First-principles data

According to SCAN, BaCaCdPAs (space group Cmc21, orthorhombic) has a calculated minimum vertical band gap of 1.256 eV.

At the HSE06 level, the (100) surface of B5As3Sb2 (space group C2) (11.7 Å film) shows a calculated minimum vertical band gap of 0.716 eV.

At the HSE06 level, Ge2Si5 (space group C2/m) shows a calculated minimum vertical band gap of 1.197 eV.

At the HSE06 level, the (100) facet of Cd3Zn3S4Se2 (space group C2, monoclinic) (6.0 Å film) shows a calculated minimum vertical band gap of 2.946 eV.

According to HSE06, the (010) facet of ScNiGe (space group Pnma, orthorhombic) (4.0 Å film) has a calculated minimum vertical band gap of 0.569 eV.

According to TASK, a 2D sheet of WSTe (space group Pmma, orthorhombic) (2 layers) has a calculated minimum vertical band gap of 1.499 eV.

At the HSE06 level, the (100) facet of CdHg4S2Se3 (space group Imm2, orthorhombic) (8.5 Å film) shows a calculated minimum vertical band gap of 1.500 eV.

According to HSE12, MgZn2S2Te (space group Imm2, orthorhombic) has a calculated minimum vertical band gap of 2.547 eV.

At the HSE06 level, HfPt2O6 (space group P-31m, trigonal) shows a calculated minimum vertical band gap of 3.408 eV.

At the HSE06 level, a 2D sheet of SnO (tin monoxide) (space group Pca21, orthorhombic) (1 layer) shows a calculated minimum vertical band gap of 3.788 eV and a directional harmonic mean hole mass ⟨1/m_h*⟩⁻¹ of 0.912 m_0. Experiment gives bulk SnO (P4/nmm) a smallest direct gap of 2.27 eV.

According to LDA, the (11-20) surface of SrMg5P4 (space group P-3m1) (8.4 Å film) has a calculated minimum vertical band gap of 1.212 eV.

According to HSE06, the (100) facet of RbLi2F3 (space group I4/mmm, tetragonal) (3.9 Å film) has a calculated minimum vertical band gap of 7.457 eV.